compound, space group, case, method, result
As2S3, "Pnma, No. 62", "temperature: 600, bands: hse06, doping: 21", "Boltzmann transport with scattering in proportion to the density of states (r2SCAN's bands fitted to HSE06's, with spin-orbit coupling)", "S (n-type, 10²¹ cm⁻³, 600 K, 1/τ ∝ DOS) -26 uV/K; Seebeck coefficient at 600 K and a hole concentration of 10²¹ cm⁻³ with a scattering rate proportional to the density of states 163 uV/K"
ScInSe2, "R-3m, No. 166", "temperature: 600, bands: hse06, doping: 21", "Boltzmann transport with scattering in proportion to the density of states (r2SCAN's bands fitted to HSE06's, with spin-orbit coupling)", "S (n-type, 10²¹ cm⁻³, 600 K, 1/τ ∝ DOS) -40 uV/K"
KHf2SbSe6, "P-31m, No. 162", "temperature: 600, bands: hse06, doping: 21", "Boltzmann transport with scattering in proportion to the density of states (r2SCAN's bands fitted to HSE06's, with spin-orbit coupling)", "S (n-type, 10²¹ cm⁻³, 600 K, 1/τ ∝ DOS) -126 uV/K; Seebeck coefficient at 600 K and a hole concentration of 10²¹ cm⁻³ with a scattering rate proportional to the density of states 119 uV/K"
NiPt3P8, "R-3, No. 148", "temperature: 600, bands: hse06, doping: 21", "Boltzmann transport with scattering in proportion to the density of states (r2SCAN's bands fitted to HSE06's, with spin-orbit coupling)", "S (n-type, 10²¹ cm⁻³, 600 K, 1/τ ∝ DOS) 46 uV/K; Seebeck coefficient at 600 K and a hole concentration of 10²¹ cm⁻³ with a scattering rate proportional to the density of states 27 uV/K"
Heusler Fe2TiGe, -, "temperature: 600, bands: hse06, doping: 21", "Boltzmann transport with scattering in proportion to the density of states (r2SCAN's bands fitted to HSE06's, with spin-orbit coupling)", "S (n-type, 10²¹ cm⁻³, 600 K, 1/τ ∝ DOS) -268 uV/K; Seebeck coefficient at 600 K and a hole concentration of 10²¹ cm⁻³ with a scattering rate proportional to the density of states 38 uV/K"
SrO2, "Cmce, No. 64", "temperature: 600, bands: hse06, doping: 21", "Boltzmann transport with scattering in proportion to the density of states (r2SCAN's bands fitted to HSE06's, with spin-orbit coupling)", "S (n-type, 10²¹ cm⁻³, 600 K, 1/τ ∝ DOS) -238 uV/K; Seebeck coefficient at 600 K and a hole concentration of 10²¹ cm⁻³ with a scattering rate proportional to the density of states 225 uV/K"
CoPTe, "P2_13, No. 198", "temperature: 600, bands: hse06, doping: 21", "Boltzmann transport with scattering in proportion to the density of states (r2SCAN's bands fitted to HSE06's, with spin-orbit coupling)", "S (n-type, 10²¹ cm⁻³, 600 K, 1/τ ∝ DOS) -129 uV/K; Seebeck coefficient at 600 K and a hole concentration of 10²¹ cm⁻³ with a scattering rate proportional to the density of states 44 uV/K"